Simulation summary

alpha-osmium tetraphosphide by PBEsol → crystal density 6.813 g cm⁻³, mean NN distance 2.214 Å, lattice constant a 4.681 Å, cell length b 4.672 Å, lattice parameter c 7.101 Å, conventional unit cell angle β 99.54 degrees [experimental value: density = 6.78 g/cm³ (r (CdP4 type), 298 K, X-ray density)]
ScTi (#164), m/n superlattice, m = 4, n = 4 by PBEsol → crystal density 3.880 g cm⁻³, mean NN distance 2.918 Å, lattice constant a 3.075 Å, lattice parameter c 19.40 Å, average distance between Ti and its 12 nearest neighbours 2.966 Å, average distance between Sc and its 12 nearest neighbours 3.118 Å
Ca2Ni3As (#166) by r2SCAN → crystal density 5.799 g cm⁻³, mean NN distance 2.676 Å, lattice constant a 5.181 Å, lattice parameter c 12.24 Å, Ni-site bond length averaged over the 12 nearest neighbours 2.780 Å
YAuO2 (#194) by r2SCAN → crystal density 7.999 g cm⁻³, mean NN distance 2.085 Å, lattice constant a 3.556 Å, lattice parameter c 12.05 Å, Au-site bond length averaged over the 2 nearest neighbours 2.019 Å